{"compound": "Mn3Ir3Co3Pb2Si", "space_group": "Imm2", "method": "DFT (PBEsol)", "mean separation ⟨d⟩ between silicon and its 8 closest neighbors [Å]": 2.472}